Formula, System, Method, Remark, Thermochemical threshold energy at 0 K [eV]
gas-phase dissociative ionization e⁻ + CoCp(NMe3) → Co(NMe3) + Cp⁺ + 2 e⁻, -, ωB97M-V//ωB97X-D3(BJ), not checked against measurements, 11.80
gas-phase dissociative ionization e⁻ + Y(NH2)(OiPr)2 → Y(NH2)(OiPr) + OiPr⁺ (rearranged) + 2 e⁻, -, ωB97M-V//ωB97X-D3(BJ), not checked against measurements, 10.51
the gas-phase dissociative ionization e⁻ + IrCp(vtms)(CO) → IrCp(vtms) + CO⁺ + 2 e⁻, vtms: vinyltrimethylsilane, PBE0-D3(BJ)//ωB97X-D3(BJ), not checked against measurements, 16.35
gas-phase dissociative electron attachment e⁻ + NbF4(OtBu) → NbF3(OtBu) + F⁻, -, r²SCAN-D4//ωB97X-D3(BJ), not checked against measurements, 2.31
gas-phase dissociative electron attachment e⁻ + CrO2(OH)(OtBu) → CrO2(OH) + OtBu⁻, -, B2GP-PLYP-D3(BJ)//ωB97X-D3(BJ), not checked against measurements; the double hybrid and the other functionals disagree; spin-contaminated, 4.31
gas-phase reaction Nb(iPr)F4 + e⁻ → NbF4⁺ + iPr• + 2 e⁻, -, r²SCAN-D4//ωB97X-D3(BJ), not checked against measurements, 10.08
the gas-phase dissociative ionization e⁻ + SeCl(NEt2) → SeCl⁺ + NEt2 + 2 e⁻, -, CCSD(T)//ωB97X-D3(BJ), not checked against measurements, 11.72
Br⁺ + AlBr2(thf) + 2 e⁻ channel of gas-phase electron-impact ionization of AlBr3(thf), thf: tetrahydrofuran, CCSD(T)//ωB97X-D3(BJ), not checked against measurements, 16.26
"gas-phase electron-impact dissociative ionization of GaH2(hmds) to GaH2⁺ + hmds, with 2 electrons outgoing", hmds: bis(trimethylsilyl)amido, ωB97M-V//ωB97X-D3(BJ), not checked against measurements, 11.06
gas-phase ion-pair formation e⁻ + LaCp2Br → LaCpBr⁺ + Cp⁻ + e⁻, -, B2GP-PLYP-D3(BJ)//ωB97X-D3(BJ), not checked against measurements, 7.96
dissociative ionization of gas-phase GeH3(hmds) via e⁻ + GeH3(hmds) → GeH3 + hmds⁺ (rearranged isomer) + 2 e⁻, hmds: bis(trimethylsilyl)amido, PBE0-D3(BJ)//ωB97X-D3(BJ), not checked against measurements, 9.28
gas-phase ion-pair formation e⁻ + Ti(OMe)4(OMe2) → Ti(OMe)3(OMe2)⁺ + OCH3⁻ + e⁻, -, PBE0-D3(BJ)//ωB97X-D3(BJ), not checked against measurements, 7.26
gas-phase dissociative ionization e⁻ + MoOCl(NMe2) → MoOCl + NMe2⁺ (rearranged) + 2 e⁻, -, B2GP-PLYP-D3(BJ)//ωB97X-D3(BJ), not checked against measurements; a ground state's spin is unsure, 9.21
gas-phase dissociative ionization e⁻ + MnCp(CO)(NH3) → MnCp(NH3) + CO⁺ + 2 e⁻, -, B2GP-PLYP-D3(BJ)//ωB97X-D3(BJ), not checked against measurements; a ground state's spin is unsure; spin-contaminated, 14.66
gas-phase dissociative electron attachment e⁻ + BMe2(CH2SiMe3) → BMe2⁻ + CH2SiMe3, -, r²SCAN-D4//ωB97X-D3(BJ), not checked against measurements, 4.31
gas-phase dissociative ionization e⁻ + SnMe3(OSiH3) → SnMe3 + SiH3O⁺ (rearranged) + 2 e⁻, -, CCSD(T)//ωB97X-D3(BJ), not checked against measurements, 10.67